compound  symmetry  experiment  method  stiffness matrix element C44 [GPa]  ν (Hill average)  polycrystalline longitudinal sound velocity [km s⁻¹]  isotropic aggregate V_S [km s⁻¹]  Debye temperature from elastic wave velocities [K]
Nb4NiInC2  P-6m2, No. 187  -  MACE-MPA-0 (machine-learned potential)  48.61  0.344  5.527  2.698  366.6
SrZnO2  P3121  -  HSE06  35.47  0.346  5.384  2.610  352.2
ZnGeP2  C2, No. 5  ZnGeP2 (chalcopyrite, I-42d): Debye temperature = 420 K  MACE-MPA-0 (machine-learned potential)  44.43  0.303  5.299  2.818  341.9
CrRh8  I4/mmm, No. 139  -  PET-OMat-S (machine-learned potential)  183.8  0.240  6.008  3.513  483.9